Computed values

compound, symmetry, system, functional, result
Sn3V2O8, -, "atomically thin sheet, +2.4% equibiaxial in-plane strain", DFT (PBE), mean nearest-neighbour distance 1.823 angstrom; thickness between the outermost atoms 4.897 angstrom; minimum distance from O to its nearest neighbors 1.714 angstrom; distance from oxygen to the furthest atom in its first coordination sphere 1.771 angstrom
tetragonal LiVO2, #141, "+2.4% uniaxial deformation along [110], cell otherwise fixed", DFT (PBE), mean nearest-neighbour distance 2.037 angstrom; minimum distance from V to its nearest neighbors 2.019 angstrom; distance from vanadium to the furthest atom in its first coordination sphere 2.057 angstrom
tetragonal Ba2AlNbO6, #123, in the unit cell of Pb2AlNbO6, DFT (PBE), mean nearest-neighbour distance 2.121 angstrom; mean distance d_avg of the 12 nearest atoms from the Ba site 2.814 angstrom
monoclinic NbWS4, #8, "-4.5% uniaxial deformation along [010], cell otherwise fixed", r2SCAN+D3(BJ), mean nearest-neighbour distance 2.405 angstrom; minimum distance from S to its nearest neighbors 2.394 angstrom; distance from sulfur to the furthest atom in its first coordination sphere 2.470 angstrom
ZrSSe, -, sheet, DFT (PBEsol), mean nearest-neighbour distance 2.604 angstrom; thickness between the outermost atoms 3.244 angstrom; lattice constant a 3.580 angstrom; mean distance d_avg of the 6 nearest atoms from the Zr site 2.629 angstrom
WMoN2, P3m1, "-2.4% biaxial strain in the (0001) plane, other dimensions held", DFT (PBE), mean nearest-neighbour distance 2.136 angstrom; minimum distance from N to its nearest neighbors 2.114 angstrom; distance from nitrogen to the furthest atom in its first coordination sphere 2.218 angstrom
cubic In2Os2O7, #227, in the unit cell of Bi2Os2O7, DFT (r2SCAN), mean nearest-neighbour distance 2.090 angstrom; mean distance d_avg of the 2 nearest atoms from the In site 2.247 angstrom
SnSSe, -, "atomically thin sheet, +2% equibiaxial in-plane strain", DFT (PBEsol), mean nearest-neighbour distance 2.646 angstrom; thickness between the outermost atoms 3.010 angstrom; minimum distance from S to its nearest neighbors 2.617 angstrom; distance from sulfur to the furthest atom in its first coordination sphere 2.617 angstrom